First-principles data

Crystal; Space group; Method; Electron effective mass at 18° from [1−10] [m0]; Electron effective mass at 12° from [111] [m0]; Electron effective mass at 16° from [10−1] [m0]
triclinic C11H11BF2O3S; P-1; r²SCAN+rVV10; 2.1; 6.5; 14